DFT results

Crystal; Symmetry; Case; Functional; Energy relative to the unstrained cell [meV/atom]; Uniaxial stress, positive in tension [GPa]
Ga3AlO6; Cm; +1% strain applied along the [010] axis; GFN1-xTB (tight binding); 0.584; 1.695